Compound & Symmetry & System & Theory & Remark & Result \\
\hline
hexagonal Zr$_{4}$ZnGaC$_{2}$ & #187 & Nb replacing Zr (Nb$_\text{Zr}$) (site 1 of 2), 1/16 substitution & r2SCAN+D3(BJ)-ATM & - & substitution energy 0.2 eV \\
tetragonal V$_{3}$Te$_{2}$ & #139 & S replacing Te (S$_\text{Te}$), 1/10 substitution & HSEsol & - & density of electronic states g(E) within roughly 0.4 eV on either side of the Fermi level 0.540 states/eV per atom \\
tetragonal CaFeNiAs$_{2}$ & #119 & (100) surface plane, 6.0 Å thick film & WC & not the ground state; doubtful: it includes the strain energy of another functional's geometry & surface energy per unit area 1.4 J/m2 \\
cubic MnZnFe$_{4}$O$_{8}$ & #216 & neutral O vacancy (V$_\text{O}$) (next to 3 Fe and 1 Zn), periodic cell with 28 atoms & HSE06 & - & density of electronic states g(E) within roughly 0.4 eV on either side of the Fermi level 0.000 states/eV per atom; cell spin magnetic moment 18 Bohr magnetons; maximum spin magnetic moment on a single atom 4.065 Bohr magnetons \\